{"compound": "slab model of the tetragonal HfO₂ (001) surface (P42/nmc, free-standing, 6 cation layers)", "system": "indexed with a = 3.6 Å, b = 3.6 Å, c = 5.2 Å, coverage of 4 H₂O per 25 Å² on each surface", "method": "r2SCAN+rVV10", "remark": "not checked against measurements; the film left that phase as it relaxed, and what it became depends on the search; some molecules are loosely bound and turn easily; sensitive to the arrangement of H", "effective CN in cation plane 1, counted from the surface of higher vacuum energy": 6.8, "effective CN in cation plane 2, counted from the surface of higher vacuum energy": 6.8, "effective CN in cation plane 3, counted from the surface of higher vacuum energy": 6.8, "effective CN in cation plane 4, counted from the surface of higher vacuum energy": 6.8, "effective CN in cation plane 5, counted from the surface of higher vacuum energy": 6.8, "effective CN in cation plane 6, counted from the surface of higher vacuum energy": 6.8}
{"compound": "free-standing α-Ga₂O₃(0001) slab (corundum, R3̄c) with 6 cation layers", "system": "indexed with a = 5.0 Å, b = 5.0 Å, c = 13.4 Å, coverage of 2 H₂O per 22 Å² on each surface", "method": "r2SCAN+rVV10", "remark": "not checked against measurements", "effective coordination number (ECoN) of cation layer 1, counted from the surface (average of the two surfaces)": 4.8, "effective coordination number (ECoN) of cation layer 2, counted from the surface (average of the two surfaces)": 5.7, "effective coordination number (ECoN) of cation layer 3, counted from the surface (average of the two surfaces)": 5.7}
{"compound": "(110) slab in vacuum with 12 cation layers cleaved from bulk rock-salt GaN (space group Fm-3m)", "system": "zero adsorbate coverage", "method": "r2SCAN+rVV10", "remark": "not checked against measurements; it may have no barrier to the lower form; only metastable", "effective coordination number (ECoN) of cation layer 1, counted from the surface (average of the two surfaces)": 3.0, "effective coordination number (ECoN) of cation layer 2, counted from the surface (average of the two surfaces)": 4.0, "effective coordination number (ECoN) of cation layer 3, counted from the surface (average of the two surfaces)": 4.3, "effective coordination number (ECoN) of cation layer 4, counted from the surface (average of the two surfaces)": 5.6, "effective coordination number (ECoN) of cation layer 5, counted from the surface (average of the two surfaces)": 6.0, "effective coordination number (ECoN) of cation layer 6, counted from the surface (average of the two surfaces)": 6.0}
{"compound": "free-standing ZrO₂ slab (parent phase: polar orthorhombic Pca21, orientation: (001), cation layers: 2)", "system": "polar c axis, 2 H₂O adsorbed on each surface per 27 Å² cell, surfaces labeled by the as-cut polarization", "method": "r2SCAN+rVV10", "remark": "not checked against measurements; the film left that phase as it relaxed, and what it became depends on the search", "eff. coordination no., cation layer 1 from the positive-polarization side": 6.6, "eff. coordination no., cation layer 2 from the positive-polarization side": 6.6}
{"compound": "a free-standing (010) film of 6 cation layers cut from polar orthorhombic (Pca21) Hf0.5Zr0.5O2", "system": "polar axis c, Hf and Zr in alternate planes, with 3 H2O taken up on each face per 27 Å² cell", "method": "r2SCAN+rVV10", "remark": "not checked against measurements", "effective coordination number (ECoN) of cation layer 1, counted from the surface (average of the two surfaces)": 6.8, "effective coordination number (ECoN) of cation layer 2, counted from the surface (average of the two surfaces)": 6.8, "effective coordination number (ECoN) of cation layer 3, counted from the surface (average of the two surfaces)": 6.8}
{"compound": "isolated slab of 2 cation layers cleaved from bulk brookite TiO₂ parallel to (111)", "system": "indices in the a, b, c = 9.2, 5.4, 5.1 Å setting, adsorbate-free", "method": "r2SCAN+rVV10", "remark": "not checked against measurements", "effective CN in cation plane 1, counted from the surface of higher vacuum energy": 4.9, "effective CN in cation plane 2, counted from the surface of higher vacuum energy": 4.6}
{"compound": "free-standing wurtzite (P6_3mc) AlN(112̄0) slab with 10 cation layers", "system": "zero adsorbate coverage", "method": "r2SCAN+rVV10", "remark": "not checked against measurements", "effective coordination number (ECoN) of cation layer 1, counted from the surface (average of the two surfaces)": 3.0, "effective coordination number (ECoN) of cation layer 2, counted from the surface (average of the two surfaces)": 4.0, "effective coordination number (ECoN) of cation layer 3, counted from the surface (average of the two surfaces)": 4.0, "effective coordination number (ECoN) of cation layer 4, counted from the surface (average of the two surfaces)": 4.0, "effective coordination number (ECoN) of cation layer 5, counted from the surface (average of the two surfaces)": 4.0}